First-principles data

BGe2Ir3Sc3 (space group P31m) | r2SCAN meta-GGA | lattice parameter along the a axis 6.652 angstrom | lattice parameter c 3.566 angstrom